DFT results

hexagonal Mg₃BN₃; r²SCAN+rVV10; crystal density: 2.43 g/cm^3; energy above the convex hull of competing phases: 19 meV/atom; E_coh: 4.81 eV atom⁻¹ [measured: density = 2.39 g/cm³ (hexagonal, Mg3BN3(I), low-pressure phase)]
K₃Ta(O₂)₄ in I-42m, tetragonal; r²SCAN+rVV10; crystal density: 4.04 g/cm^3; energy above the convex hull of competing phases: 129 meV/atom; E_coh: 4.45 eV atom⁻¹
Tb₂NBr₃ in C2/m, monoclinic; r²SCAN+rVV10; crystal density: 6.22 g/cm^3; energy above the convex hull of competing phases: 10 meV/atom
V₇Te in Fd-3m, cubic; r2SCAN; crystal density: 7.16 g/cm^3; energy above the convex hull of competing phases: 105 meV/atom; E_coh: 4.42 eV atom⁻¹; D(E_F): 0.85 per eV per atom
CsCuTe in R-3; r2SCAN; crystal density: 4.76 g/cm^3; energy above the convex hull of competing phases: 49 meV/atom; E_coh: 2.98 eV atom⁻¹
NaTi₂Ta₂N₅ in C2/m, monoclinic; PBEsol; crystal density: 9.04 g/cm^3; energy above the convex hull of competing phases: 71 meV/atom; D(E_F): 0.30 per eV per atom
Zr₃MnPd₁₂ in P4/mmm, tetragonal; r2SCAN; crystal density: 10.59 g/cm^3; energy above the convex hull of competing phases: -3 meV/atom; E_coh: 5.09 eV atom⁻¹; D(E_F): 0.18 per eV per atom
Li2Ca2ZnGeAs4 in C2/m; r2SCAN; crystal density: 4.19 g/cm^3; energy above the convex hull of competing phases: 11 meV/atom; E_coh: 3.25 eV atom⁻¹; D(E_F): 0.02 per eV per atom